Compound	Symmetry	System	Method	Remark	Result
α-quartz SiO2	No. 154	Be_Si, lowest-energy configuration for each charge state	DFT-HSE06	not checked against measurements	lowest principal value of the elastic dipole (positive if it expands the crystal) (charge -2, Fermi level at the valence band top) -1.9 eV; middle principal value of the elastic dipole (positive if it expands the crystal) (charge -2, Fermi level at the valence band top) -0.2 eV; highest principal value of the elastic dipole (positive if it expands the crystal) (charge -2, Fermi level at the valence band top) 0.8 eV
amorphous InGaZnO4	-	Ga atom (bonded to 4 O at 1.79 to 1.90 Å), defect-free, quenched sample 8	r²SCAN with semicore states	such values missed their lab check; a learned potential made the glass	quadrupole coupling C_Q of ⁷¹Ga 20.9 MHz